Simulation summary

PET-OMat-S (machine-learned potential) predicts that SrPdH2 (R-3m) (lattice parameters set to BaPdH2 values) has a wavenumber of the lowest-lying optical phonon at the Brillouin zone centre (negative if imaginary) of 74.27 1/cm.
PET-MAD-S 1.6 (machine-learned potential) gives L12 Pt3In a wavenumber of the lowest-lying optical phonon at the Brillouin zone centre (negative if imaginary) of 103.5 1/cm.
PBEsol gives CsAcF4 (P4/mmm) (uniaxial strain ε = +1% along [001]) a wavenumber of the lowest-lying optical phonon at the Brillouin zone centre (negative if imaginary) of 61.00 1/cm, a mean high-frequency relative permittivity of 2.393, a n_avg (long-wavelength limit, mean over directions) of 1.547 and an extraordinary minus ordinary refractive index of -0.009.
PET-MAD-S 1.6 (machine-learned potential) predicts that Cu4Zn2Sn2Se7S (P1) (4.5 GPa) has a wavenumber of the lowest-lying optical phonon at the Brillouin zone centre (negative if imaginary) of 36.20 1/cm.
r²SCAN gives ZrSn2CuN (P4/mmm) a wavenumber of the lowest-lying optical phonon at the Brillouin zone centre (negative if imaginary) of -249.2 1/cm.
PBEsol predicts that SnGe (P3m1) ((11-20)-plane biaxial strain: +0.75%) has a wavenumber of the lowest-lying optical phonon at the Brillouin zone centre (negative if imaginary) of 34.13 1/cm.
r²SCAN predicts that CdGaSbTe (R3m) has a wavenumber of the lowest-lying optical phonon at the Brillouin zone centre (negative if imaginary) of 35.60 1/cm.
HSE06 gives LaScGa4 (P6/mmm) a wavenumber of the lowest-lying optical phonon at the Brillouin zone centre (negative if imaginary) of 45.02 1/cm.
HSE06 gives Ca2AuCuP2 (P-6m2) ((10-10)-plane biaxial strain: -0.5%) a wavenumber of the lowest-lying optical phonon at the Brillouin zone centre (negative if imaginary) of 77.40 1/cm.
r2SCAN+D3(BJ) predicts that CaCdAsH (P63mc) (+1.5% uniaxial strain along [11-20], other dimensions held) has a wavenumber of the lowest-lying optical phonon at the Brillouin zone centre (negative if imaginary) of 60.66 1/cm, a mean high-frequency relative permittivity of 8.200 and a n_avg (long-wavelength limit, mean over directions) of 2.864.
HISS predicts that Sr2NbO4 (I4/mmm) (10 GPa) has a wavenumber of the lowest-lying optical phonon at the Brillouin zone centre (negative if imaginary) of 115.7 1/cm.
r²SCAN gives Zn3PI3 (Pm) (uniaxial strain ε = -1.2% along [100]) a wavenumber of the lowest-lying optical phonon at the Brillouin zone centre (negative if imaginary) of 38.19 1/cm, a mean high-frequency relative permittivity of 5.405 and a n_avg (long-wavelength limit, mean over directions) of 2.325.
r2SCAN+D4 gives MgCd2ZnS4 (Pm) a wavenumber of the lowest-lying optical phonon at the Brillouin zone centre (negative if imaginary) of 41.86 1/cm, a mean high-frequency relative permittivity of 4.931 and a n_avg (long-wavelength limit, mean over directions) of 2.221.
PET-OMAD-S+D3(BJ) (machine-learned potential) predicts that MgHgSn2As3P (P1) has a wavenumber of the lowest-lying optical phonon at the Brillouin zone centre (negative if imaginary) of 32.93 1/cm.
r²SCAN predicts that SrLaAg2Ga2 (P-3m1) has a wavenumber of the lowest-lying optical phonon at the Brillouin zone centre (negative if imaginary) of 68.34 1/cm.
r²SCAN gives Lu2Cu2S2TeSe (Cm) a wavenumber of the lowest-lying optical phonon at the Brillouin zone centre (negative if imaginary) of 59.37 1/cm.